r²SCAN+rVV10 gives the etch step CH3Cl(g) → CH3 (on 1 O and 1 Sr) + Cl (on 2 Sr) (CH3Cl breaking its C-Cl bond) on pristine SrO-terminated (001) facet of SrTiO<sub>3</sub> in its tetragonal phase (surface area of 1.21 nm² per cell) a q<sub>Bader</sub>(Sr, reacting atom) at the TS of 1.60 e, a q<sub>Bader</sub>(O, reacting atom) at the TS of -1.28 e, a q<sub>Bader</sub>(C, reacting atom) at the TS of 0.14 e and a q<sub>Bader</sub>(Cl, reacting atom) at the TS of -0.57 e.
r2SCAN meta-GGA predicts that an O atom (bonded to 1 In, 1 Ga and 2 Zn; 3.50 Å from the defect) at interstitial H (charge +1; as a hydroxyl; nearest metals Ga at 2.7 Å, In at 2.8 Å, In at 2.8 Å, In at 2.8 Å and Zn at 2.9 Å) in amorphous InGaZnO_x (In/Ga/Zn molar ratio 3/1/2) (remark: not checked against measurements; a learned potential made the glass; includes a lasting rearrangement of the glass; without the cell's charged background, about 0.2 eV higher per unit of positive charge; with the core hole its sign may differ) has an initial-state O 1s core-level shift (CLS) from the mean O binding energy in the defect-free film of 0.63 eV and an initial-state O 1s core-level shift (CLS) from the same atom's binding energy in the pristine structure of -0.13 eV.
transition-state theory on rev-vdW-DF2//r²SCAN+rVV10 gives the reaction Ru(chd)(CO)3 → Ru(chd)(CO)2* + CO* (Ru(chd)(CO)3 = tricarbonyl(1,3-cyclohexadiene)ruthenium) at a full inhibitor layer of butanal (bound by butanal → C4H7O* + ½ H2; 5.6 per nm²) on bare TiN(100) (1.78 nm² cell, gas at 10 Pa) (remark: not checked against measurements; a structure isn't fully relaxed; from a constrained structure, not a true saddle; its electronic state is in doubt; with estimated vibrations) a log10(k/s⁻¹) from the adsorbed state at 250 °C of -42.2.
RPBE//rev-vdW-DF2 predicts that a ZrSi<sub>2</sub>(010) slab (Cmcm) (outer planes as cut: Zr/Si2/Zr/Si at depths of 0.0/2.1/4.3/5.0 Å, axes: 3.7 × 14.8 × 3.7 Å) (remark: not checked against measurements) has a surface formation energy (at mid-range chemical potentials) of 3.2 J/m2.